First-principles data

r²SCAN+rVV10 run on wurtzite GaN(0001) capacitor with Co(0001) electrodes under short-circuit boundary conditions, 8 cation planes thick, hcp Co strained to fit the film, abrupt single-domain model, planes counted from the interface that the polarization points away from (remark: not checked against measurements; an electrode reconstructed) finished: electronic density of states D(EF) in cation layer 7 = 0.015 per eV per cation, electronic density of states D(EF) in cation layer 8 = 0.054 per eV per cation
r²SCAN+rVV10 run on shorted KNbO₃ FeCAP (P4mm phase, (001) orientation) with SrO-terminated SrVO₃(001) on both sides, 17 cation planes thick, ending in NbO2, cubic perovskite SrVO3 strained to fit the film, abrupt single-domain model, planes counted from the interface that the polarization points away from (remark: not checked against measurements) finished: electronic density of states D(EF) in cation layer 7 = 0.14 per eV per cation, electronic density of states D(EF) in cation layer 8 = 0.0027 per eV per cation, electronic density of states D(EF) in cation layer 9 = 0.25 per eV per cation, electronic density of states D(EF) in cation layer 10 = 0.0048 per eV per cation, electronic density of states D(EF) in cation layer 11 = 0.46 per eV per cation, electronic density of states D(EF) in cation layer 12 = 0.0080 per eV per cation
r²SCAN+rVV10 run on zero-bias junction of w-GaN(0001) with Zr-terminated ZrN(111) on both sides, d = 8 cation planes, B1-phase ZrN strained to be commensurate with the film, one domain, abrupt junctions, P pointing toward higher plane numbers (remark: not checked against measurements) finished: electronic density of states D(EF) in cation layer 7 = 0.0091 per eV per cation, electronic density of states D(EF) in cation layer 8 = 0.024 per eV per cation
r²SCAN+rVV10 run on ZrB₂(0001)/w-Al₀.₆₇Sc₀.₃₃N(0001)/ZrB₂(0001) junction in short circuit with B termination of both electrodes, 8 cation planes thick, ordered alloy with zigzag chains of the rarer cation, AlB2-type ZrB2 strained to fit the film, abrupt single-domain model, planes counted from the interface that the polarization points away from (remark: not checked against measurements) finished: electronic density of states D(EF) in cation layer 7 = 0.0021 per eV per cation, electronic density of states D(EF) in cation layer 8 = 0.014 per eV per cation
r²SCAN+rVV10 run on a shorted capacitor of polar (Pca21) Hf0.5Zr0.5O2 (001) between Ti-ended TiN(111) electrodes, 8 cation planes thick, ordered alloy, rock-salt TiN strained to fit the film, abrupt single-domain model, polarization counted from cubic fluorite, with 1/2 N added for each outermost cation at its top interface, polarized away from the top interface, planes counted from the interface that the polarization points away from (remark: not checked against measurements; the film became distorted at an interface) finished: electronic density of states D(EF) in cation layer 7 = 0.054 per eV per cation, electronic density of states D(EF) in cation layer 8 = 0.34 per eV per cation
r²SCAN+rVV10 run on zero-bias junction of w-Al₀.₇₅Y₀.₂₅N(0001) with Si-terminated CoSi₂(111) on both sides, 8 cation planes thick, ordered alloy with zigzag chains of the rarer cation, fluorite-type CoSi2 strained to fit the film, abrupt single-domain model, planes counted from the interface that the polarization points away from (remark: not checked against measurements; an electrode reconstructed) finished: electronic density of states D(EF) in cation layer 7 = 0.0040 per eV per cation, electronic density of states D(EF) in cation layer 8 = 0.037 per eV per cation
r²SCAN+rVV10 run on t-BaTiO₃(001) (space group P4mm) between Ir-terminated IrAl(001) electrodes in short circuit, 17-cation-layer film, BaO termination, CsCl-structured IrAl strained to the film lattice, abrupt monodomain model, polarization pointing from the first layer to the last (remark: not checked against measurements; the electrode is strained by up to 6.2%) finished: electronic density of states D(EF) in cation layer 7 = 7.6e-05 per eV per cation, electronic density of states D(EF) in cation layer 8 = 0.00060 per eV per cation, electronic density of states D(EF) in cation layer 9 = 3.8e-06 per eV per cation, electronic density of states D(EF) in cation layer 10 = 1.9e-05 per eV per cation, electronic density of states D(EF) in cation layer 11 = 2.1e-07 per eV per cation, electronic density of states D(EF) in cation layer 12 = 5.1e-05 per eV per cation
r²SCAN+rVV10 run on short-circuited W(110)/Pca2_1-Hf₀.₅Zr₀.₅O₂(001)/W(110) heterostructure, 8 cation planes thick, ordered alloy, at -1% biaxial strain, bcc W strained to fit the film, abrupt single-domain model, polarization counted from cubic fluorite, planes counted from the interface that the polarization points away from (remark: not checked against measurements) finished: electronic density of states D(EF) in cation layer 7 = 0.0076 per eV per cation, electronic density of states D(EF) in cation layer 8 = 0.20 per eV per cation
r²SCAN+rVV10 run on MFM capacitor at 0 V (ferroelectric: tetragonal P4mm PbTiO₃ (001), both electrodes: Pt (001)), 17 cation planes thick, ending in PbO, fcc Pt strained to fit the film, single domain, with Ba in place of all the outermost cations at its top interface, polarized toward the top interface, planes counted from the interface that the polarization points away from (remark: not checked against measurements) finished: electronic density of states D(EF) in cation layer 7 = 6.1e-06 per eV per cation, electronic density of states D(EF) in cation layer 8 = 7.7e-06 per eV per cation, electronic density of states D(EF) in cation layer 9 = 4.4e-07 per eV per cation, electronic density of states D(EF) in cation layer 10 = 2.8e-06 per eV per cation, electronic density of states D(EF) in cation layer 11 = 1.1e-06 per eV per cation, electronic density of states D(EF) in cation layer 12 = 2.9e-05 per eV per cation
r²SCAN+rVV10 run on wurtzite GaN(0001) capacitor with Ru(0001) electrodes under short-circuit boundary conditions, 8 cation planes thick, hcp Ru strained to fit the film, abrupt single-domain model, planes counted from the interface that the polarization points away from (remark: not checked against measurements) finished: electronic density of states D(EF) in cation layer 7 = 0.016 per eV per cation, electronic density of states D(EF) in cation layer 8 = 0.054 per eV per cation
r²SCAN+rVV10 run on a shorted capacitor of wurtzite Al0.75Sc0.25N (0001) between Ta-ended TaC(111) electrodes, 8 cation planes thick, ordered alloy with zigzag chains of the rarer cation, rock-salt TaC strained to fit the film, abrupt single-domain model, planes counted from the interface that the polarization points away from (remark: not checked against measurements) finished: electronic density of states D(EF) in cation layer 7 = 0.0052 per eV per cation, electronic density of states D(EF) in cation layer 8 = 0.019 per eV per cation
r²SCAN+rVV10 run on shorted PbTiO₃ FeCAP (P4mm phase, (001) orientation) with SrO-terminated SrIrO₃(001) on both sides, 17 cation planes thick, ending in TiO2, cubic perovskite SrIrO3 strained to fit the film, abrupt single-domain model, planes counted from the interface that the polarization points away from (remark: not checked against measurements) finished: electronic density of states D(EF) in cation layer 7 = 1.5e-07 per eV per cation, electronic density of states D(EF) in cation layer 8 = 3e-08 per eV per cation, electronic density of states D(EF) in cation layer 9 = 6.8e-08 per eV per cation, electronic density of states D(EF) in cation layer 10 = 1.6e-07 per eV per cation, electronic density of states D(EF) in cation layer 11 = 7.3e-07 per eV per cation, electronic density of states D(EF) in cation layer 12 = 1.5e-06 per eV per cation
r²SCAN+rVV10 run on shorted PbTiO₃ FeCAP (P4mm phase, (001) orientation) with SrO-terminated SrVO₃(001) on both sides, 17 cation planes thick, ending in TiO2, cubic perovskite SrVO3 strained to fit the film, abrupt single-domain model, planes counted from the interface that the polarization points away from (remark: not checked against measurements) finished: electronic density of states D(EF) in cation layer 7 = 8.3e-06 per eV per cation, electronic density of states D(EF) in cation layer 8 = 5.1e-05 per eV per cation, electronic density of states D(EF) in cation layer 9 = 0.00051 per eV per cation, electronic density of states D(EF) in cation layer 10 = 0.00052 per eV per cation, electronic density of states D(EF) in cation layer 11 = 0.047 per eV per cation, electronic density of states D(EF) in cation layer 12 = 0.0026 per eV per cation
r²SCAN+rVV10 run on short-circuited Mo(110)/Pca2_1-Hf₀.₅Zr₀.₅O₂(001)/Mo(110) heterostructure, 8 cation planes thick, ordered alloy, bcc Mo strained to fit the film, abrupt single-domain model, polarization counted from cubic fluorite, with 1 O removed for each outermost cation at its top interface, polarized away from the top interface, planes counted from the interface that the polarization points away from (remark: not checked against measurements) finished: electronic density of states D(EF) in cation layer 7 = 0.0077 per eV per cation, electronic density of states D(EF) in cation layer 8 = 0.15 per eV per cation
r²SCAN+rVV10 run on zero-bias junction of w-Al₀.₆₇Sc₀.₃₃N(0001) with Al-terminated CoAl(001) on both sides, 8 cation planes thick, ordered alloy with zigzag chains of the rarer cation, CsCl-type CoAl strained to fit the film, abrupt single-domain model, planes counted from the interface that the polarization points away from (remark: not checked against measurements) finished: electronic density of states D(EF) in cation layer 7 = 0.012 per eV per cation, electronic density of states D(EF) in cation layer 8 = 0.087 per eV per cation
r²SCAN+rVV10 run on a shorted capacitor of tetragonal (P4mm) BaTiO3 (001) between Pt(001) electrodes, 17 cation planes thick, ending in BaO, at -2% biaxial strain, fcc Pt strained to fit the film, abrupt single-domain model, planes counted from the interface that the polarization points away from (remark: not checked against measurements) finished: electronic density of states D(EF) in cation layer 7 = 5.3e-07 per eV per cation, electronic density of states D(EF) in cation layer 8 = 4.3e-06 per eV per cation, electronic density of states D(EF) in cation layer 9 = 3.8e-08 per eV per cation, electronic density of states D(EF) in cation layer 10 = 1.6e-06 per eV per cation, electronic density of states D(EF) in cation layer 11 = 3.6e-08 per eV per cation, electronic density of states D(EF) in cation layer 12 = 1.7e-05 per eV per cation